Task: estimate the DD-RSH-CAM with spin-orbit coupling result for LiAsN$_{2}$ (Pna2$_{1}$).
Answer: calculated difference between the lowest direct and fundamental band gaps (E$_{dir}$ − E$_{g}$) in DD-RSH-CAM 0.20 eV